We ran PET-OMat-S (machine-learned potential) on ordered Ta$_{0.5}$Nb$_{1.5}$BC (Cm, no. 8) (remark: doubtful: the cell and its end members may not have kept one structure) and found that its ΔE$_{mix}$ vs. Cm TaNb$_3$B$_4$ and Cm TaNb$_3$C$_4$ is 356.8 meV atom⁻¹.